DFT results

We ran r²SCAN on Sc2ZrPd [P4/mmm, No. 123] (+1% (001) biaxial strain) (remark: doubtful: the average over energy may be far from the value at the Fermi level itself, and can even change the other way) and found that its N(E) within ~0.2 eV of EF is 1.062 states/eV per atom.
We ran PET-OMat-S (machine-learned potential) on Fe2CrCSn [P4/mmm, No. 123] and found that its cell volume per atom is 11.8 Å³ per atom.
We ran PET-OMat-S (machine-learned potential) on Co2Ag3Al3 [P4/mmm] and found that its bulk modulus K is 114 GPa.
When Ti2Si5C7 [R3m, No. 160] is calculated with GW (G₀W₀@PBE), the calculated direct gap Eg,dir is 1.928 eV.